Calculations on the reaction GeH3SiH3(g) → GeH2SiH3* + H* (dissociative adsorption) at the two atoms of one dimer (bare Si and bare Si) on otherwise H-terminated Si(001)-(2×1) (calculated in a cell of 2.36 square nanometers) with HSE06-D3(BJ)//r2SCAN+rVV10 (remark: not checked against measurements) yield an adsorption energy E_ads of the reactant (negative = exothermic) of -0.67 eV and an E(product) − E(separated reactants) of -2.84 eV.

With HSE06-D3(BJ)//r2SCAN+rVV10, we obtain for the etch step (*O)2SiF2 + HF(g) → (*O)SiF3 + *OH (HF breaking the Si-O back bond; once the site has reacted with 1 HF) on α-cristobalite SiO2(101) with 4.9 NH2 per nm² (1.63 nm² cell) (remark: not checked against measurements; the surface is metastable, as it has a lower form) an adsorption energy E_ads before reaction (negative = exothermic) of -0.57 eV, an energy change on forming the product from the separated reactants of -0.08 eV and an energy change on forming the product from the separated reactants at the most favourable site identified of -0.40 eV.

With ωB97M-V//r2SCAN+rVV10, we obtain for the etch step (*Ge)3GeCl + H2O(g) → (*Ge)2GeCl(OH) + *GeH (H2O breaking the Ge-Ge back bond) on (111) surface of germanium with one H atop every top-layer Ge atom (simulation cell with a 1.25 nm² cross-section parallel to the surface) (remark: not checked against measurements) an E_ads before reaction (negative = bound) of -0.21 eV and an energy of the product relative to the separated reactants of 0.81 eV.